Computed values

- amorphous In-Ga-Zn-O (In:Ga:Zn = 10:1:1), In atom (bonded to 6 O; 3.65 Å from the defect) at interstitial H (charge -1; as a hydroxyl; nearest metals In at 2.7 Å, In at 2.8 Å, Zn at 2.9 Å, In at 3.2 Å and In at 3.3 Å): HSE06 on r²SCAN geometries (remark: such values missed their lab check, which had only other elements; a learned potential made the glass; it may ionize in a larger cell; metals trap two of the electrons, and in HSE06 such forms are almost never as stable as charge +1) ¹¹⁵In NMR quadrupolar coupling parameter C_Q 290 MHz
- amorphous In-Ga-Zn-O (In:Ga:Zn = 3:1:1), In atom (bonded to 5 O and 1 H; to 6 O without the defect; 2.10 Å from the defect) at an O vacancy holding one H (charge -1; as H on metal; the missing O was bonded to 2 In and 2 Zn; nearest metals Zn at 1.8 Å, Zn at 1.9 Å, In at 2.1 Å, In at 2.6 Å and Zn at 3.7 Å): HSE06 on r²SCAN geometries (remark: such values missed their lab check, which had only other elements; a learned potential made the glass; it may ionize in a larger cell; metals trap two of the electrons, and in HSE06 such forms are almost never as stable as charge +1) ¹¹⁵In NMR quadrupolar coupling parameter C_Q -192 MHz
- In2O3 in the amorphous phase, In atom (bonded to 5 O; 3.16 Å from the defect) at interstitial H (charge +1; as a hydroxyl; nearest metals In at 2.6 Å, In at 2.7 Å, In at 2.7 Å, In at 2.9 Å and In at 2.9 Å): r2SCAN meta-GGA (remark: such values missed their lab check, which had only other elements; a learned potential made the glass) ¹¹⁵In NMR quadrupolar coupling parameter C_Q 273 MHz, electric-field-gradient (EFG) asymmetry η 0.60
- amorphous In-Zn oxide (In:Zn = 5:1), In atom (bonded to 6 O at 2.08 to 2.32 Å), defect-free, quenched sample 5: r2SCAN meta-GGA (remark: such values missed their lab check, which had only other elements; a learned potential made the glass) ¹¹⁵In NMR quadrupolar coupling parameter C_Q 199 MHz, electric-field-gradient (EFG) asymmetry η 0.89